Calculated properties

crystal; symmetry; method; remark; bulk over shear modulus; longitudinal sound speed [km/s]; transverse sound speed [km/s]; mean sound speed [km/s]; Debye temperature [K]; minimum lattice thermal conductivity [W/(m K)]
CaVO2; R-3m; r2SCAN+U; -; 1.51; 7.95; 4.71; 5.22; 686; 1.9
hexagonal LaRh₆GeSi₃; P-6m2; r2SCAN; metallic, and in good metals electrons carry most of the heat; 2.29; 5.93; 3.12; 3.48; 420; 1.1
hexagonal HfTiInC; P6₃mc; r2SCAN; metallic, and in good metals electrons carry most of the heat; 1.34; 5.51; 3.37; 3.72; 437; 1.1
tetragonal Ti₄Ni₃Ru; P4/mmm; r2SCAN; metallic, and in good metals electrons carry most of the heat; 3.57; 5.92; 2.67; 3.01; 375; 1.1
tetragonal ScPd₅Te; P4/mmm; r2SCAN; metallic, and in good metals electrons carry most of the heat; 3.19; 4.49; 2.11; 2.37; 273; 0.72
tetragonal Ca₂Rh₃PdSn₄; P-4m2; r2SCAN; metallic, and in good metals electrons carry most of the heat; 7.81; 3.89; 1.29; 1.47; 157; 0.46
trigonal TiMoGaC; P-3m1; r2SCAN; metallic, and in good metals electrons carry most of the heat; 1.47; 6.97; 4.16; 4.61; 578; 1.5
tetragonal Y₂Ni₃AuSi₄; P-4m2; r2SCAN; metallic, and in good metals electrons carry most of the heat; 2.01; 5.85; 3.20; 3.57; 427; 1.1
Mn5O9F; P1; r2SCAN+U+rVV10; -; 1.54; 5.56; 3.28; 3.64; 492; 1.4
tetragonal Sr₂CuAgN; P4/mmm; r2SCAN; metallic, and in good metals electrons carry most of the heat; 1.89; 4.27; 2.38; 2.65; 283; 0.65
tetragonal Mg₄FeRh₅; P4/mmm; r2SCAN; metallic, and in good metals electrons carry most of the heat; 1.90; 5.59; 3.11; 3.46; 423; 1.1
monoclinic Ho₂NiB₄O₁₀; P2₁/c; r2SCAN+U; -; 1.65; 7.73; 4.47; 4.97; 713; 2.2
rhombohedral MgMn₄S₈; R-3m; r2SCAN; -; 1.57; 5.16; 3.03; 3.36; 373; 0.87
rhombohedral LaFe₃; R-3m; r2SCAN; metallic, and in good metals electrons carry most of the heat; 2.39; 4.13; 2.14; 2.40; 278; 0.71
orthorhombic TiTa₃B₄; Pmm2; r2SCAN; metallic, and in good metals electrons carry most of the heat; 1.26; 6.95; 4.32; 4.76; 637; 1.7
hexagonal LaNi₂; P6/mmm; r2SCAN; metallic, and in good metals electrons carry most of the heat; 3.36; 4.16; 1.92; 2.16; 241; 0.62
NbNi2Al5; I4/mmm; r2SCAN; metallic, and in good metals electrons carry most of the heat; 1.52; 7.33; 4.34; 4.80; 596; 1.5
tetragonal La₂TiPt₄Si₃; P-4m2; r2SCAN; metallic, and in good metals electrons carry most of the heat; 2.95; 4.54; 2.19; 2.46; 276; 0.70
MgAg3Zn2; P4/mmm; r2SCAN; metallic, and in good metals electrons carry most of the heat; 2.93; 4.04; 1.95; 2.20; 258; 0.69
monoclinic Y₂RuGeSi; C2/m; r2SCAN; metallic, and in good metals electrons carry most of the heat; 1.66; 5.50; 3.18; 3.53; 387; 0.89
tetragonal ordered SrAu₂Ge₁.₅Si₀.₅; P-4m2; r2SCAN; metallic, and in good metals electrons carry most of the heat; 3.22; 3.50; 1.64; 1.85; 199; 0.49
triclinic C₂₂H₃₂N₂O₅; P1; r2SCAN+rVV10; -; 2.49; 3.50; 1.79; 2.00; 292; 0.94
tetragonal MnPd₁₂In₃; P4/mmm; r2SCAN; metallic, and in good metals electrons carry most of the heat; 3.64; 4.45; 2.00; 2.25; 268; 0.75
orthorhombic FeTaO₄; Pnc2; r2SCAN+U; -; 2.37; 6.52; 3.39; 3.79; 508; 1.5